Bi2TeSeI2 (Pm) by r2SCAN+rVV10 => hole density-of-states effective mass 2.9 mₑ, hole effective density of states (Nv) at 300 K 1.2e+20 per cm³, E(VB) − E(VB−1) 0.26 eV